Compound & Case & Theory & Remark & Initial-state O 1s binding-energy shift (relative to its element's mean in the defect-free film) [eV] & Initial-state O 1s binding-energy shift (relative to the same atom without the defect) [eV] \\
\hline
a-InGaZnO$_{4}$ at a low density of 4.75 g/cm³ & O atom (bonded to 2 In and 1 Zn; 3.14 Å from the defect) at an O vacancy holding one H (charge +1; as H on metal; the missing O was bonded to 2 Ga and 1 Zn; nearest metals Zn at 2.0 Å, Ga at 2.5 Å, Ga at 3.3 Å, In at 3.6 Å and In at 3.7 Å) & r²SCAN & not checked against measurements; a learned potential made the glass; includes a lasting rearrangement of the glass; without the cell's charged background, about 0.2 eV higher per unit of positive charge; with the core hole its sign may differ & -0.40 & 0.02 \\